1. polar orthorhombic (Pca21) Hf₀.₅Zr₀.₅O₂ with Al on 6.25% of the cation sites and compensating vacancies on 1.56% of the O sites, (001) epitaxial film, biaxial strain of +2%, alloy modelled by one Hf₁₅Zr₁₅Al₂O₆₃ SQS, spatially uniform switching via a tetragonal structure: HSE06 on r²SCAN+rVV10 geometries (remark: not checked against measurements; the path passes a structure below both polar states; the tetragonal structure is distorted) energy barrier to polarisation reversal, ΔEb 25.4 meV per formula unit
2. wurtzite Al0.83Sc0.17N with Lu on 16.7% of the cation sites, stress-free, one quasi-random Al32Sc8Lu8N48 cell, lowest unconstrained path found for polarization reversal in 48 formula units: DFT (PBEsol) (remark: not checked against measurements) energy barrier to polarisation reversal, ΔEb 57.5 meV per formula unit